Calculations on Sr2MnZnO2S2 in P3m1 with PBEsol yield a formation energy per atom of -1.81 eV per atom.
With SevenNet-l3i5 (machine-learned potential), we obtain for tetragonal Nb2Pd intermetallic in I4/mcm a formation energy per atom of -0.09 eV per atom.
With LDA, we obtain for trigonal silver aluminum sulfide (AgAlS2) in P3m1 (remark: doubtful: it includes the strain energy of another functional's geometry) a formation energy per atom of -0.83 eV per atom.
Calculations on orthorhombic Ag5Pd5Sn2 intermetallic in Pmma (m/n superlattice, m = 2, n = 2) with rMS-RPBEl (remark: doubtful: it includes the strain energy of another functional's geometry) yield a formation energy per atom of -0.23 eV per atom.
Calculations on tetragonal thallium potassium cadmium oxide (TlKCdO2) in I4mm with vdW-DF-cx (remark: doubtful: it includes the strain energy of another functional's geometry) yield a formation energy per atom of -0.92 eV per atom.
With PET-OMAD-S (machine-learned potential), we obtain for monoclinic hafnium iridium palladium silicide (Hf2IrPdSi2) in P21/c (m/n superlattice, m = 2, n = 2) a formation energy per atom of -1.07 eV per atom.
With r2SCAN, we obtain for 2H-AgAlO2 a formation energy per atom of -2.23 eV per atom.
With LDA, we obtain for chalcopyrite CuGaTe2 in I-42d (remark: doubtful: it includes the strain energy of another functional's geometry) a formation energy per atom of -0.14 eV per atom. Experimentally, it has a formation enthalpy of -168.2 kJ/mol.
With HSE06, we obtain for NaLiTa2O6 in R3 (2 + 2 superlattice) a formation energy per atom of -2.75 eV per atom.
With HSE06, we obtain for tetragonal ZrGeO4 in I41/amd a formation energy per atom of -2.71 eV per atom.
Calculations on tetragonal Os8AlGa intermetallic in P4/m (m/n superlattice, m = 1, n = 1) with optPBE-vdW yield a formation energy per atom of 0.14 eV per atom.
Calculations on delafossite CuAlO2 in R-3m with MACE-MPA-0 (machine-learned potential) yield a formation energy per atom of -2.21 eV per atom.
With rSCAN, we obtain for CaMgPb2P4 in I-4 (1 + 1 superlattice) a formation energy per atom of -0.27 eV per atom.
With HSE06, we obtain for tetragonal SnSiO4 in I-4m2 a formation energy per atom of -2.00 eV per atom.
Calculations on CdPbZr6 in P4/nmm (2 + 2 superlattice) with r2SCAN yield a formation energy per atom of -0.15 eV per atom.
With r2SCAN, we obtain for orthorhombic CoNiFeCu intermetallic in Pmn21 (m/n superlattice, m = 2, n = 2) (remark: doubtful: it includes the strain energy of another functional's geometry) a formation energy per atom of 0.07 eV per atom.